K2Li2SeTe [P4mm], -1.2% uniaxial strain along [110] by hybrid DFT (HSE06) => lowest Γ-point phonon frequency excluding acoustic modes (imaginary reported as negative) 79.52 cm-1